Zr-doped (10-11)[1-210] symmetric tilt GB in hcp Ru, A = 0.66 nm² per solute by DFT-r2SCAN (remark: not checked against measurements) → solute energy at the fracture surface, left in place after cleavage, relative to substitutional solution in bulk Ru (negative = segregates) -1.20 eV